r²SCAN gives V₃Mo in Fm3̄m, cubic a ΔHf of -0.07 eV atom⁻¹.

r²SCAN gives LaSc in P4/mmm, tetragonal a ΔHf of 0.07 eV atom⁻¹.